DFT results

Ti(NMe2)4 adsorbed on bare cubic TaN(100), distorted (coverage 0.65 per nm², intact) was studied in r2SCAN+rVV10 (remark: partly dissociated, with a bond stretched by over 18%; the thin slab distorts; the surface is metastable, as it has a lower form), where its minimum N-Ta distance between adsorbate N and surface Ta equals 2.22 angstrom, its minimum Ti-N distance between adsorbate Ti and surface N equals 1.98 angstrom, its largest Δr(Ti–N) upon adsorption equals 0.378 angstrom, its largest Δr(C–N) upon adsorption equals 0.028 angstrom and its largest Δr(C–H) upon adsorption equals -0.012 angstrom.